DFT results

DFT (r2SCAN) gives a sheet of TaSnS4 a unit-cell edge length a of 3.566 Å, a b-axis lattice constant of 6.467 Å and a distance between the outermost atomic planes of 2.842 Å.